Calculated properties

Crystal & System & Theory & Mixing energy relative to isostructural In$_3$Se$_2$S and Al$_3$Se$_2$S sheets [meV per atom] \\
\hline
AlIn$_2$Se$_2$S & 2D slab & PBE & -1.339 \\
Al$_3$In$_3$Se$_4$S$_2$ & 2D slab & PBE & -5.184 \\